Calculated properties

Crystal; Symmetry; System; Functional; Remark; Result
TiPd2; I4/mmm; -3% uniaxial strain along [100]; MACE-MPA-0 (machine-learned potential); -; "strain energy -0.324 meV per atom; σ (uniaxial, tension positive) 0.180 GPa"
Ba3Sr5Mg; Imm2; under biaxial strain of +1.5% in the (010) plane, other dimensions fixed; PET-OMat-S (machine-learned potential); -; "strain energy 1.806 meV per atom; mean in-plane normal stress in the tension-positive convention 0.345 GPa"
Sn5Ge10Pb; P3m1; +2% biaxial strain in the (0001) plane, other dimensions held; r²SCAN; doubtful; strain energy 8.146 meV per atom
LaRhPdSbAs; P4/nmm; -4.5% biaxial strain parallel to (001); PET-OMat-S (machine-learned potential); -; "strain energy 37.53 meV per atom; mean in-plane normal stress in the tension-positive convention -6.331 GPa"
TiNb3CN3; R3m; -3% biaxial strain parallel to (10-10); PET-MAD-S 1.6 (machine-learned potential); -; "strain energy 23.84 meV per atom; mean in-plane normal stress in the tension-positive convention -12.33 GPa"
NaRhF6; R-3; +0.5% biaxial strain in the (0001) plane; r²SCAN; doubtful: the cell may not be fully relaxed; strain energy -0.121 meV per atom
Sr5CaO6; C2/m; -3% biaxial strain parallel to (010); r²SCAN; -; "strain energy 20.22 meV per atom; mean in-plane normal stress in the tension-positive convention -6.516 GPa"
SrYMg4Pt2; Amm2; +2% uniaxial deformation along [100], cell otherwise fixed; MACE-MPA-0 (machine-learned potential); -; "strain energy 2.297 meV per atom; σ (uniaxial, tension positive) 1.560 GPa"
L12 PdCu3; Pm-3m; +1.5% uniaxial strain along [110]; PET-OMat-S (machine-learned potential); -; "strain energy 1.297 meV per atom; σ (uniaxial, tension positive) 2.090 GPa"
MgCd2ZnTe4; R3m; -2.25% biaxial strain parallel to (0001); PET-OMAD-S (machine-learned potential); -; "strain energy 7.578 meV per atom; mean in-plane normal stress in the tension-positive convention -1.683 GPa"
Cr3Re4; I4/mmm; under +2.25% shear between [100] and [001]; MACE-MPA-0 (machine-learned potential); -; "strain energy 2.491 meV per atom; stress in shear 2.626 GPa"
monoclinic tungsten trioxide; P2_1/c; under biaxial strain of +1.5% in the (010) plane, other dimensions fixed; GGA-PBEsol; -; "strain energy 3.302 meV per atom; mean in-plane normal stress in the tension-positive convention 2.717 GPa"
SrTa2O6 (strontium metatantalate); C2/m; under biaxial strain of +1.5% in the (100) plane, other dimensions fixed; r²SCAN; -; "strain energy 4.496 meV per atom; mean in-plane normal stress in the tension-positive convention 3.508 GPa"
C7H8O2Te; P-1; uniaxial strain ∥ [010]: +0.75%; rVV10; -; "strain energy 0.050 meV per atom; σ (uniaxial, tension positive) 0.159 GPa"
CaAg2; Imma; -2% biaxial strain parallel to (001); GGA-PBEsol; -; "strain energy 3.740 meV per atom; mean in-plane normal stress in the tension-positive convention -1.303 GPa"
MgTiAg4; Cmmm; -0.75% uniaxial strain along [100]; MACE-MPA-0 (machine-learned potential); -; "strain energy 0.451 meV per atom; σ (uniaxial, tension positive) -1.072 GPa"
ZrTi2VC4; C2/m; -3.6% biaxial strain parallel to (001); GGA-PBEsol; -; "strain energy 53.19 meV per atom; mean in-plane normal stress in the tension-positive convention -23.96 GPa"
Cu2GeSe3 (copper germanium selenide); Cc; under +1.2% shear between [100] and [010]; GGA-PBEsol; -; "strain energy 0.315 meV per atom; stress in shear 0.395 GPa"
L10 MnGa; P4/mmm; +3% uniaxial strain along [110]; PET-OMat-S (machine-learned potential); "not the ground state; doubtful: it relaxed to a cell whose proportions differ from the given one's by over 8%"; "strain energy 4.031 meV per atom; σ (uniaxial, tension positive) 3.105 GPa"
stannite-type Cu2HgSnTe4; -; +3% biaxial strain parallel to (100); optPBE-vdW; -; "strain energy 7.506 meV per atom; mean in-plane normal stress in the tension-positive convention 1.243 GPa"
Nb7C2N5; Immm; +1% biaxial strain parallel to (010); PET-OMAD-S (machine-learned potential); -; "strain energy 4.236 meV per atom; mean in-plane normal stress in the tension-positive convention 6.060 GPa"
gamma-Nb4N3; -; uniaxial strain ∥ [110]: +0.75%; PET-OMat-S (machine-learned potential); -; "strain energy 0.643 meV per atom; σ (uniaxial, tension positive) 2.183 GPa"
CdHg2ZnTe4; I-4; +0.8% biaxial strain parallel to (001); GGA-PBEsol; -; "strain energy 0.478 meV per atom; mean in-plane normal stress in the tension-positive convention 0.334 GPa"
ZrTaMo4; Cmmm; under +3.6% shear between [010] and [001]; CHGNet 0.3.0 (machine-learned potential); -; "strain energy 0.857 meV per atom; stress in shear 0.471 GPa"